r2SCAN+rVV10 run on WO8P2 in C2/m finished: monolayer thickness t (top to bottom atomic plane) = 7.91 Å, interlayer spacing in the crystal = 7.51 Å, shortest distance between atoms in adjacent layers = 2.92 Å
r2SCAN+rVV10 run on C15H14CoN2O4 in P-1 finished: monolayer thickness t (top to bottom atomic plane) = 9.47 Å, interlayer spacing in the crystal = 7.11 Å, shortest distance between atoms in adjacent layers = 2.10 Å
r2SCAN+U+rVV10 run on MnLiI4 in P2/m finished: monolayer thickness t (top to bottom atomic plane) = 3.38 Å, interlayer spacing in the crystal = 6.61 Å, shortest distance between atoms in adjacent layers = 4.05 Å
r2SCAN+rVV10 run on SrCaNiGa in R3m finished: monolayer thickness t (top to bottom atomic plane) = 3.75 Å, layer strain upon isolation from the bulk = 1.8 %, interlayer spacing in the crystal = 7.71 Å, shortest distance between atoms in adjacent layers = 4.43 Å